First-principles data

r2SCAN gives Sr₂CuF₆ (Cmce) a mean force-constant self-term for Sr of 136 N/m, a mean force-constant self-term for Cu of 268 N/m and a mean force-constant self-term for F of 96 N/m.
r2SCAN predicts that olivine-type Tm₂ZnS₄ has a mean force-constant self-term for Tm of 135 N/m, a mean force-constant self-term for Zn of 108 N/m and a mean force-constant self-term for S of 122 N/m.
r2SCAN gives L12 Pt₃Zn a mean force-constant self-term for Pt of 176 N/m and a mean force-constant self-term for Zn of 84 N/m.
r2SCAN predicts that SrVTeO6 (P-31c) has a mean force-constant self-term for Sr of 88 N/m, a mean force-constant self-term for V of 381 N/m, a mean force-constant self-term for Te of 706 N/m and a mean force-constant self-term for O of 222 N/m.
r2SCAN gives NiAs-type CrSb (P63/mmc) a mean force-constant self-term for Cr of 132 N/m and a mean force-constant self-term for Sb of 125 N/m.
r2SCAN gives ZnMo₂O₇ (P2₁) a mean force-constant self-term for Zn of 153 N/m, a mean force-constant self-term for Mo of 936 N/m and a mean force-constant self-term for O of 273 N/m.
r²SCAN+rVV10 gives Te₂O₃F₂ (P1̄) a mean force-constant self-term for Te of 407 N/m, a mean force-constant self-term for O of 214 N/m and a mean force-constant self-term for F of 110 N/m.
r2SCAN gives SrBi2O6 (P63/mcm) a mean force-constant self-term for Sr of 85 N/m, a mean force-constant self-term for Bi of 468 N/m and a mean force-constant self-term for O of 175 N/m.
r2SCAN gives Sr3PtO6 (R-3) a mean force-constant self-term for Sr of 118 N/m, a mean force-constant self-term for Pt of 710 N/m and a mean force-constant self-term for O of 153 N/m.
r²SCAN+rVV10 gives YTeF (P4/nmm) a mean force-constant self-term for Y of 115 N/m, a mean force-constant self-term for Te of 116 N/m and a mean force-constant self-term for F of 63 N/m.
r2SCAN predicts that Li₂RuF₆ (P4₂/mnm) has a mean force-constant self-term for Li of 49 N/m, a mean force-constant self-term for Ru of 721 N/m and a mean force-constant self-term for F of 147 N/m.
r²SCAN+U predicts that InGeWO6 (P42nm) has a mean force-constant self-term for In of 301 N/m, a mean force-constant self-term for Ge of 358 N/m, a mean force-constant self-term for W of 543 N/m and a mean force-constant self-term for O of 250 N/m.
r²SCAN+U gives La₃MoO₆ (R3̄) a mean force-constant self-term for La of 205 N/m, a mean force-constant self-term for Mo of 303 N/m and a mean force-constant self-term for O of 130 N/m.
r²SCAN+rVV10 predicts that RbAuI3 (C2/m) has a mean force-constant self-term for Rb of 15 N/m, a mean force-constant self-term for Au of 125 N/m and a mean force-constant self-term for I of 58 N/m.
r2SCAN predicts that SrTb₂O₄ (Pnma) has a mean force-constant self-term for Sr of 113 N/m, a mean force-constant self-term for Tb of 245 N/m and a mean force-constant self-term for O of 143 N/m.
r2SCAN predicts that SrCaTi₂N₄ (P4mm) has a mean force-constant self-term for Sr of 117 N/m, a mean force-constant self-term for Ca of 76 N/m, a mean force-constant self-term for Ti of 418 N/m and a mean force-constant self-term for N of 216 N/m.
r2SCAN predicts that MnInHfS3 (Cmcm) has a mean force-constant self-term for Mn of 93 N/m, a mean force-constant self-term for In of 20 N/m, a mean force-constant self-term for Hf of 144 N/m and a mean force-constant self-term for S of 124 N/m.
r2SCAN predicts that Zr3O3N2 (Cm) has a mean force-constant self-term for Zr of 339 N/m, a mean force-constant self-term for O of 192 N/m and a mean force-constant self-term for N of 259 N/m.
r2SCAN predicts that TiNiGe (Pnma) has a mean force-constant self-term for Ti of 156 N/m, a mean force-constant self-term for Ni of 150 N/m and a mean force-constant self-term for Ge of 218 N/m.
r2SCAN gives DyTaO4 (C2/c) a mean force-constant self-term for Dy of 226 N/m, a mean force-constant self-term for Ta of 623 N/m and a mean force-constant self-term for O of 237 N/m.
r2SCAN gives CuWO₃F₂ (P2₁/m) a mean force-constant self-term for Cu of 224 N/m, a mean force-constant self-term for W of 843 N/m, a mean force-constant self-term for O of 313 N/m and a mean force-constant self-term for F of 121 N/m.
r2SCAN predicts that CuTaF₆ (R3̄) has a mean force-constant self-term for Cu of 57 N/m, a mean force-constant self-term for Ta of 673 N/m and a mean force-constant self-term for F of 140 N/m.
r²SCAN+rVV10 predicts that Tb₇MnBr₁₂ (R3̄) has a mean force-constant self-term for Tb of 123 N/m, a mean force-constant self-term for Mn of 139 N/m and a mean force-constant self-term for Br of 57 N/m.
r2SCAN gives B2 FeCo (Pm3̄m) a mean force-constant self-term for Fe of 193 N/m and a mean force-constant self-term for Co of 196 N/m.
r2SCAN gives Sr₃La(CN₂)₂F₅ (Cm) a mean force-constant self-term for Sr of 121 N/m, a mean force-constant self-term for La of 196 N/m, a mean force-constant self-term for C of 865 N/m, a mean force-constant self-term for N of 479 N/m and a mean force-constant self-term for F of 82 N/m.
r²SCAN+rVV10 predicts that LaScTe₃ (Pnma) has a mean force-constant self-term for La of 83 N/m, a mean force-constant self-term for Sc of 99 N/m and a mean force-constant self-term for Te of 83 N/m.
r2SCAN gives K₂SO₃ (P3̄m1) a mean force-constant self-term for K of 42 N/m, a mean force-constant self-term for S of 742 N/m and a mean force-constant self-term for O of 267 N/m.
r²SCAN+U gives MnCr₂F₈ (I4̄2m) a mean force-constant self-term for Mn of 132 N/m, a mean force-constant self-term for Cr of 426 N/m and a mean force-constant self-term for F of 141 N/m.
r²SCAN+rVV10 predicts that HfGeTe (P4/nmm) has a mean force-constant self-term for Hf of 169 N/m, a mean force-constant self-term for Ge of 121 N/m and a mean force-constant self-term for Te of 145 N/m.
r²SCAN+rVV10 predicts that β-HfNBr (R-3m) has a mean force-constant self-term for Hf of 323 N/m, a mean force-constant self-term for N of 278 N/m and a mean force-constant self-term for Br of 86 N/m.
r²SCAN+U gives MnGaTaO6 (P42nm) a mean force-constant self-term for Mn of 438 N/m, a mean force-constant self-term for Ga of 243 N/m, a mean force-constant self-term for Ta of 432 N/m and a mean force-constant self-term for O of 243 N/m.
r2SCAN gives AgSbF₆ (R3̄) a mean force-constant self-term for Ag of 54 N/m, a mean force-constant self-term for Sb of 796 N/m and a mean force-constant self-term for F of 152 N/m.